Computed values

[LAK on r2SCAN geometries] amorphous-phase Ga2O3, Ga atom (neighbours O at 1.83, 1.88, 1.91, 1.92 and 2.09 Å; nearest metal Ga at 2.80 Å; 4.61 Å from the defect) at an O vacancy (charge +1; the missing O was bonded to 3 Ga; nearest metals Ga at 1.9 Å, Ga at 2.3 Å, Ga at 2.5 Å, Ga at 2.7 Å and Ga at 2.9 Å) (remark: not checked against measurements; a learned potential made the glass; the structure isn't a minimum in HSE06; the isotropic part lacks core polarization; this form is never the stable one in HSE06): isotropic ⁶⁹Ga hyperfine coupling = 113 MHz, principal ⁶⁹Ga hyperfine value (smallest in size) = 108 MHz, principal ⁶⁹Ga hyperfine value (middle in size) = 108 MHz, principal ⁶⁹Ga hyperfine value (largest in size) = 122 MHz
[r2SCAN] amorphous Ga-Zn-O with Ga:Zn = 1:1, Ga atom (neighbours O at 1.86, 1.92 and 1.93 Å; nearest metal Zn at 2.87 Å; 1.84 Å from the defect) with the most spin in its sphere at an O vacancy holding one H (charge 0; as H on metal; the missing O was bonded to 2 Ga and 2 Zn; nearest metals Ga at 1.8 Å, Ga at 1.8 Å, Zn at 2.3 Å, Zn at 2.3 Å and Zn at 3.5 Å) (remark: not checked against measurements; a learned potential made the glass; this method's Ga and In couplings were 30 to 70% too small in two measured radicals; the isotropic part lacks core polarization; this form is never the stable one in HSE06): isotropic ⁶⁹Ga hyperfine coupling = 2957 MHz, principal ⁶⁹Ga hyperfine value (smallest in size) = 2891 MHz, principal ⁶⁹Ga hyperfine value (middle in size) = 2894 MHz, principal ⁶⁹Ga hyperfine value (largest in size) = 3085 MHz
[r2SCAN] reduced-density amorphous InGaZnO4 (ρ = 5.53 g cm⁻³), Ga atom (neighbours O at 1.80, 1.82 and 1.85 Å; nearest metal In at 2.99 Å; 2.03 Å from the defect) at an O vacancy (charge +1; the missing O was bonded to 3 In and 1 Ga; nearest metals In at 1.7 Å, Ga at 2.0 Å, In at 2.5 Å, In at 2.5 Å and Zn at 3.3 Å) (remark: not checked against measurements; a learned potential made the glass; this method's Ga and In couplings were 30 to 70% too small in two measured radicals; the isotropic part lacks core polarization; this form is never the stable one in HSE06): isotropic ⁶⁹Ga hyperfine coupling = 670 MHz, principal ⁶⁹Ga hyperfine value (smallest in size) = 625 MHz, principal ⁶⁹Ga hyperfine value (middle in size) = 629 MHz, principal ⁶⁹Ga hyperfine value (largest in size) = 757 MHz
[LAK on r2SCAN geometries] amorphous Ga-Zn-O with Ga:Zn = 5:1, Ga atom (neighbours O at 1.82, 1.84, 1.89 and 1.90 Å; nearest metal Ga at 2.80 Å; 6.34 Å from the defect) at an O vacancy holding one H (charge 0; as H on metal; the missing O was bonded to 2 Ga and 2 Zn; nearest metals Zn at 1.8 Å, Ga at 1.9 Å, Zn at 2.2 Å, Ga at 2.3 Å and Ga at 3.2 Å) (remark: not checked against measurements; a learned potential made the glass; the isotropic part lacks core polarization; this form is never the stable one in HSE06): isotropic ⁶⁹Ga hyperfine coupling = 30.0 MHz, principal ⁶⁹Ga hyperfine value (smallest in size) = 27.6 MHz, principal ⁶⁹Ga hyperfine value (middle in size) = 27.9 MHz, principal ⁶⁹Ga hyperfine value (largest in size) = 34.6 MHz
[LAK on r2SCAN geometries] a-InGaZnO (In:Ga:Zn = 1:3:2), Ga atom (neighbours O at 1.83, 1.86 and 1.86 Å; nearest metal Ga at 3.11 Å; 1.57 Å from the defect) with the most spin in its sphere at an O vacancy (charge +1; the missing O was bonded to 2 Ga and 1 Zn; nearest metals Ga at 1.6 Å, Zn at 1.9 Å, Ga at 2.5 Å, Ga at 3.0 Å and In at 3.5 Å) (remark: not checked against measurements; a learned potential made the glass; it may ionize in a larger cell; the isotropic part lacks core polarization; this form is never the stable one in HSE06): isotropic ⁶⁹Ga hyperfine coupling = 2771 MHz, principal ⁶⁹Ga hyperfine value (smallest in size) = 2697 MHz, principal ⁶⁹Ga hyperfine value (middle in size) = 2698 MHz, principal ⁶⁹Ga hyperfine value (largest in size) = 2917 MHz
[r2SCAN] amorphous Ga-Zn-O with Ga:Zn = 2:1, Ga atom (neighbours O at 1.81, 1.84, 1.86 and 1.86 Å; nearest metal Zn at 3.12 Å; 4.67 Å from the defect) at an O vacancy (charge +1; the missing O was bonded to 2 Ga and 1 Zn; nearest metals Zn at 1.6 Å, Ga at 1.7 Å, Ga at 3.1 Å, Ga at 3.3 Å and Ga at 3.3 Å) (remark: not checked against measurements; a learned potential made the glass; this method's Ga and In couplings were 30 to 70% too small in two measured radicals; the isotropic part lacks core polarization; this form is never the stable one in HSE06): isotropic ⁶⁹Ga hyperfine coupling = 48.5 MHz, principal ⁶⁹Ga hyperfine value (smallest in size) = 46.8 MHz, principal ⁶⁹Ga hyperfine value (middle in size) = 47.2 MHz, principal ⁶⁹Ga hyperfine value (largest in size) = 51.5 MHz
[r2SCAN] a-InGaZnO (In:Ga:Zn = 1:3:6), Ga atom (neighbours O at 1.86, 1.89 and 1.90 Å; nearest metal Ga at 2.65 Å; 1.73 Å from the defect) at an O vacancy holding one H (charge 0; as H on metal; the missing O was bonded to 1 In, 2 Ga and 1 Zn; nearest metals Ga at 1.7 Å, Ga at 1.9 Å, Zn at 1.9 Å, In at 2.6 Å and Ga at 3.2 Å) (remark: not checked against measurements; a learned potential made the glass; this method's Ga and In couplings were 30 to 70% too small in two measured radicals; the isotropic part lacks core polarization; this form is never the stable one in HSE06): isotropic ⁶⁹Ga hyperfine coupling = 1331 MHz, principal ⁶⁹Ga hyperfine value (smallest in size) = 1282 MHz, principal ⁶⁹Ga hyperfine value (middle in size) = 1283 MHz, principal ⁶⁹Ga hyperfine value (largest in size) = 1426 MHz
[HSE06 on r2SCAN geometries] amorphous In-Ga-O with In:Ga = 1:5, Ga atom (neighbours O at 1.83, 1.84, 1.88 and 1.94 Å; nearest metal Ga at 2.80 Å; 2.63 Å from the defect) at interstitial H (charge 0; as H on metal; nearest metals Ga at 2.1 Å, Ga at 2.1 Å, Ga at 2.6 Å, Ga at 3.0 Å and Ga at 3.1 Å) (remark: a learned potential made the glass; this method's Ga and In couplings were 30 to 70% too small in two measured radicals; the isotropic part lacks core polarization; this form is never the stable one in HSE06): isotropic ⁶⁹Ga hyperfine coupling = -27.3 MHz, principal ⁶⁹Ga hyperfine value (smallest in size) = -26.9 MHz, principal ⁶⁹Ga hyperfine value (middle in size) = -27.1 MHz, principal ⁶⁹Ga hyperfine value (largest in size) = -27.9 MHz
[HSE06 on r2SCAN geometries] a-InGaZnO (In:Ga:Zn = 1:4:1), Ga atom (neighbours O at 1.83, 1.83, 1.84 and 1.87 Å; nearest metal Ga at 3.00 Å; 4.42 Å from the defect) at an O vacancy (charge +1; the missing O was bonded to 1 In and 2 Ga; nearest metals In at 1.2 Å, Ga at 2.6 Å, Ga at 3.1 Å, Ga at 3.3 Å and Zn at 3.4 Å) (remark: not checked against measurements; a learned potential made the glass; this method's Ga and In couplings were 30 to 70% too small in two measured radicals; the isotropic part lacks core polarization; this form is never the stable one in HSE06): isotropic ⁶⁹Ga hyperfine coupling = 23.7 MHz, principal ⁶⁹Ga hyperfine value (smallest in size) = 22.7 MHz, principal ⁶⁹Ga hyperfine value (middle in size) = 23.0 MHz, principal ⁶⁹Ga hyperfine value (largest in size) = 25.5 MHz
[HSE06 on r2SCAN geometries] amorphous In-Ga-Zn oxide (In:Ga:Zn = 2:3:1), Ga atom (neighbours O at 1.83, 1.83, 1.84 and 1.86 Å; nearest metal Ga at 2.84 Å; 4.58 Å from the defect) at an O vacancy (charge +1; the missing O was bonded to 1 In and 2 Ga; nearest metals Ga at 1.8 Å, In at 1.9 Å, Ga at 2.8 Å, Ga at 3.2 Å and Ga at 3.6 Å) (remark: not checked against measurements; a learned potential made the glass; this method's Ga and In couplings were 30 to 70% too small in two measured radicals; the isotropic part lacks core polarization; this form is never the stable one in HSE06): isotropic ⁶⁹Ga hyperfine coupling = 25.3 MHz, principal ⁶⁹Ga hyperfine value (smallest in size) = 23.6 MHz, principal ⁶⁹Ga hyperfine value (middle in size) = 24.1 MHz, principal ⁶⁹Ga hyperfine value (largest in size) = 28.1 MHz